{"formula": "Pb₇Sn₃", "sg": "C2/m, monoclinic", "case": "-2% (001) biaxial strain", "xc": "hybrid DFT (HSE06)", "average volume per atom [Å³ per atom]": 29.5}
{"formula": "Y₂Zr₂GeSi", "sg": "P4mm, tetragonal", "xc": "PET-OMat-S (machine-learned potential)", "average volume per atom [Å³ per atom]": 22.9}